DFT results

Neutral antisite sulfur on the selenium sublattice (SSe) (site 1 of 5) in Ta2Mo2S3Se5 [P3m1] (48-atom cell, from the pure elements) was studied in r²SCAN+rVV10, where its E_form equals -0.42 eV.
Within r²SCAN+D3(BJ), ZrHf2S6 [P-31m] is found to have a mass per unit volume of 5.288 g/cm^3, an average nearest-neighbour interatomic distance of 2.538 Å, a unit cell dimension a of 6.298 Å, a c of 5.856 Å and an average distance between S and its 3 nearest neighbours of 2.544 Å.
the Ca2GeP2(100) surface [Cmc21] (3.8 Å film) was studied in HSE06, where its computed Eg equals 1.45 eV.
Within HSE06, the In2BiO5(110) surface [C2/c] (10.0 Å film) (remark: doubtful: the cells may differ in a second way, such as a distortion that only some of them made, so their differences needn't come from the stated change) is found to have a computed smallest direct gap of 2.326 eV.